Simulation summary

Crystal; Theory; Remark; Result
a single W adatom on two layers of pseudomorphic Zn on Cu(100); r²SCAN+rVV10; "not checked against measurements; a lower route may have been missed; a lower site may have been missed; the adatom is metastable, as it's lower once it enters or rearranges the surface; it may sink or react before it hops; the adatom is partly embedded, or the surface buckles under it; probably depends on the cell's size; functionals disagree on its spin; the added element's arrangement is assumed"; "hopping barrier along the easiest diffusion direction 0.567 eV; E_a (exchange mechanism, adatom with surface atom) 0.013 eV"
a single Nb adatom on monolayer MoTe2; HSE06//r²SCAN+rVV10; "the same calculation in r2SCAN+rVV10 missed its lab check on barriers; the adatom is metastable, as it's lower once it enters or rearranges the surface"; hopping barrier along the easiest diffusion direction 0.516 eV
individual manganese atom adsorbed on the (110) surface of tungsten under an equibiaxial compressive strain of 3%; RPBE; not checked against measurements; hopping barrier along the easiest diffusion direction 0.336 eV
a single Mg adatom on Pt(111); r²SCAN+rVV10; "this method missed its lab check on barriers; the program warned about an electronic state"; hopping barrier along the easiest diffusion direction 0.145 eV